r²SCAN gives Cu2In3Sn (P-4m2) a √⟨v_F²⟩ of 11.36 10⁵ m/s, an intraband plasma frequency for a-axis polarisation of 7.34 eV, a b-axis plasma energy ħω_p of 7.34 eV and an ωp (E ∥ c) of 6.74 eV.
Boltzmann equation in the hybrid HSE06 gives Zn2AsN3 (Imm2) (temperature: 300) a mean phonon thermal conductivity at room temperature from Boltzmann transport with the HSE06 hybrid functional of 42.25 W m-1 K-1, a κL along the lowest-κ direction at room temperature (HSE06, BTE) of 37.89 W m-1 K-1, a highest-to-lowest directional ratio of lattice thermal conductivity κl at room temperature obtained by solving the BTE with HSE06 of 1.29, a mode-averaged relative phonon linewidth ⟨Γ/ω⟩ (HSE06 + BTE, 300 K) of 0.82 % and a fractional contribution of the wave-like channel to κph at room temperature (BTE, HSE06 force constants) of 0.40 %.
r²SCAN gives the (101) face of CaPt2Al2 (I4/mmm) a workfunction of 3.2 eV.
r²SCAN predicts that MoAlGe (P3112) has a formation energy from the elements of -0.3 eV/atom.
HSE06 gives PbYBiZrO6 (P2/c) a theoretical bandgap energy of 2.9 eV.
r2SCAN+U predicts that molybdic anhydride (MoO3) (C2) has a density ρ of 4.35 g/cc and a decomposition energy (negative if stable) of 16 meV/atom. In experiments on MoO3 (orthorhombic, Pnma), the density is 4.69 g/cm³.
PBE0 predicts that LiScTi2O6 (R-3) (remark: without LO-TO splitting) has a highest optical phonon frequency at Γ of 715 cm^-1.
r²SCAN predicts that the (100) face of germanium(IV) oxide (GeO2) (I41/amd) has an E_surf of 1.1 J/m².